Computed values

formula; space group; method; difference between the direct and fundamental band gaps (HSE06+SOC) [eV]; spin–orbit lowering of the HSE06 gap Eg [eV]
ordered Mg0.2Zn0.8Te; P3m1, #156; HSE06 with spin-orbit coupling; 0.00; 0.31
ordered BeTe0.5Se0.5; I-42d, #122; HSE06 with spin-orbit coupling; 0.00; 0.21
BiInO4; Cmmm, #65; HSE06 with spin-orbit coupling; 0.00; -0.05
calcite-type GaBO3; R-3c; HSE06 with spin-orbit coupling; 0.00; 0.01
BiAl2S4; P4/nnc, #126; HSE06 with spin-orbit coupling; 0.07; 0.97
Ba5Tl2I2; Cmce; HSE06 with spin-orbit coupling; 0.10; 0.07
double perovskite Sr2LaBiO6; -; HSE06 with spin-orbit coupling; 0.42; 0.00
kesterite-type Cu2ZnSiTe4; -; HSE06 with spin-orbit coupling; 0.19; 0.22